Calculated properties

| Crystal | Space group | Case | Method | Remark | Result |
|---|---|---|---|---|---|
| amorphous InGaZnO4 | - | In atom (bonded to 5 O and 1 H; to 6 O without the defect; 1.95 Å from the defect) at an O vacancy holding one H (charge +1; as H on metal; the missing O was bonded to 3 In and 1 Ga; nearest metals In at 1.9 Å, In at 2.1 Å, Ga at 2.4 Å, In at 2.4 Å and Ga at 3.3 Å) | LAK on r2SCAN geometries | such values missed their lab check, which had only other elements; a learned potential made the glass; includes a lasting rearrangement of the glass | ¹¹⁵In nuclear quadrupole coupling constant (C_Q) 225 MHz |
| amorphous SiO2 with 1.4 free OH per nm² | - | etch step (*O)3SiF + HF(g) → (*O)2SiF2 + *OH (HF breaking the Si-O back bond), at the Si that starts bonded to F at 1.58, O at 1.63, O at 1.63 and O at 1.65 Å, whose 1.65 Å bond breaks, 1.45 nm² cell | r2SCAN+rVV10 | one patch of a glass that a learned potential made; one site of one small amorphous model; other bonds change too; the surface is metastable, as it has a lower form; charges from the smooth valence density | summed Bader partial charge of the atoms supplied by the gas (transition state) -0.10 e; net charge of the gas-derived atoms from Bader analysis of the adsorbed product state -0.13 e |
| CH₂C(CH)CH₂* + O* → CH₂C(C)CH₂* + OH* step on the (0001) surface of Ru | - | - | RPBE//rev-vdW-DF2 | not checked against measurements | ΔE of reaction with adsorbates at infinite separation 0.38 eV |
| MoCl₄ adsorbed on Mo(110) with an O precoverage of 10.7 nm⁻² | - | surface cell area 1.12 nm² | r2SCAN+rVV10//rev-vdW-DF2 | the same calculation in rev-vdW-DF2 missed its lab check on clean surfaces; it may split as it lands; a ligand has nearly left the adsorbed molecule; the layer has a lower arrangement that the search missed | adsorption energy E_ads (negative = bound) -2.99 eV |
| cubic boron arsenide | F4̄3m | As-on-B antisite, charge +2, atom: As with 4 As at 2.35 Å, part of the defect | PBEsol ΔSCF on r2SCAN geometries | such values missed their lab check; less sure, as charge may have moved towards the hole | As 3d core-level shift relative to the perfect crystal 1.61 eV |
| diamond cubic Si | Fd-3m | C on Si's site next to a vacancy of Si, charge -1, spin 1/2, about Cs symmetry, nucleus: Si with 4 Si at 2.34 to 2.38 Å, 5.91 Å from the atom with the most spin, mean of 2 alike | r2SCAN on HSE06 geometries | the isotropic part lacks core polarization | isotropic HFCC of ²⁹Si -19.9 MHz; ²⁹Si dipolar hyperfine coupling T (A∥ = a_iso + 2T) -3.54 MHz |
| amorphous Si₃N₄ with 4.3×10¹⁴ cm⁻² NH₂ and 4.3×10¹⁴ cm⁻² NH | - | reaction [C4H6O2]H* + RuO4 → [C4H6O2]ORuO2(OH)* at a full inhibitor layer of butanoic acid (bound by nPrCOOH + NH2* → C4H7O2* + NH3; 4.3 per nm²), less one molecule per cell,, lateral cell area 1.16 nm², under 10 Pa of gas | transition-state theory on rev-vdW-DF2//r2SCAN+rVV10 | not checked against measurements; its edge-sharing tetrahedra may be unusually reactive; one patch of a glass that a learned potential made; the slab has a lower form; with estimated vibrations | base-10 logarithm of the per-site net rate in s⁻¹ at 150 °C, assuming no competing reactions -6.7; base-10 logarithm of the per-site net rate in s⁻¹ at 250 °C, assuming no competing reactions -5.4; base-10 logarithm of the per-site net rate in s⁻¹ at 350 °C, assuming no competing reactions -6.1 |